Calculated properties

## Sc$_{3}$Ti$_{2}$N$_{3}$O$_{4}$ (I-4m2, No. 119)
SevenNet-l3i5 (machine-learned potential) results
remark: without LO-TO splitting
highest Γ-point phonon frequency: 832 cm⁻¹

## Nb3AsP2 (Cm), +3% biaxial strain in the (001) plane
PBEsol results
longest As bond length in the first coordination shell: 2.635 Å
ε$_{zz}$ (z normal to the (001) plane): -2.394 %

## Mn$_{3}$CuV$_{4}$O$_{12}$ (R-3, No. 148)
PBE+U results
average volume per atom: 10 Å³ per atom

## HfTi3O8 (Cm), -1.5% biaxial strain in the (001) plane
GFN1-xTB (tight binding) results
calculated minimum direct band gap: 1.996 eV

## GeSn3C4 (R3m)
PBEsol results
DOS near E$_{F}$ (about ±0.2 eV): 0.172 states/eV per atom

## InAlAsSb (Pm, No. 6)
r2SCAN results
calculated minimum direct band gap: 0.437 eV

## Ba$_{2}$HfZrO$_{6}$ (P4/mmm, No. 123), under 1.5 GPa pressure
LDA results
electron band mass: 0.47 m₀

## TiGe (Fm-3m, No. 225)
PET-OMat-S (machine-learned potential) results
average volume per atom: 18 Å³ per atom